Simulation summary

crystal & space group & system & functional & result \\
\hline
GaTiMg2 & P4/mmm, tetragonal & neutral titanium vacancy (V_Ti), 32-atom supercell & PBEsol+DMFT & maximum PM-phase persistent d-shell moment 0.492 Bohr magnetons; largest instantaneous d-shell moment m_inst 1.813 Bohr magnetons \\
MgCaSb2 & - & (100)-oriented film, ~9 Å thick ({100} of the parent tetragonal lattice), outermost Mg replaced by Cd & PBEsol & avg. NN distance rNN 2.916 angstrom; thickness between the outermost atoms 6.938 angstrom; distance from a substituted site to the nearest host atom in the film 2.746 angstrom \\